First-principles data

ordered MnRu₂Sb₀.₅As₀.₅ (space group P4/mmm, tetragonal) was studied in DFT (PBEsol), where its mixing enthalpy with respect to Fm3̄m MnRu₂Sb and Fm3̄m MnRu₂As equals 8.302 meV/atom.
Within DFT (PBEsol), ordered MnRu₂Sb₀.₇₅As₀.₂₅ (space group Pm3̄m, cubic) is found to have a mixing enthalpy with respect to Fm3̄m MnRu₂Sb and Fm3̄m MnRu₂As of 4.610 meV/atom.